Computed values

## Au
PBE results
bulk modulus K: 140 GPa
experimental value: bulk modulus 180 GPa (fcc)

## Ta4Co6AgCu (space group Cm)
PBEsol results
DOS within ~0.4 eV of EF: 1.245 states/eV per atom